DFT results

Within PBEsol, AlGaB2N4 (Amm2) (-1% uniaxial strain along [001]) is found to have a calculated direct gap Eg,dir of 3.061 eV.
Within PBEsol, a two-dimensional structure of ordered GaSe0.25S0.75 (-0.8% uniaxial strain in its plane, at right angles to a shortest lattice vector) is found to have a calculated direct gap Eg,dir of 2.529 eV.
Within PBE, BaCaTi2O6 (Fm-3m) (+2.4% biaxial strain in the (001) plane) is found to have a calculated direct gap Eg,dir of 1.756 eV.
In the lab, In0.5Ga0.5P (alloy, F-43m) shows a band gap of 1.9 eV (298 K, direct, random alloy (disordered Ga/In)). ordered In0.5Ga0.5P (P3m1) was studied in PBEsol+D3, where its calculated direct gap Eg,dir equals 0.641 eV.
ScIn2GaO6 (R3) (-1% biaxial strain in the (0001) plane) was studied in WC, where its calculated direct gap Eg,dir equals 2.375 eV.
BaFCl (F-43m) was studied in GW (G₀W₀@PBEsol), where its calculated direct gap Eg,dir equals 8.594 eV.
Within rev-vdW-DF2, Ba3ZrHf2O9 (P4/mmm) is found to have a calculated direct gap Eg,dir of 3.572 eV.
ordered In0.75Al0.25N (P3m1) was studied in GW (G₀W₀@PBE), where its calculated direct gap Eg,dir equals 0.702 eV.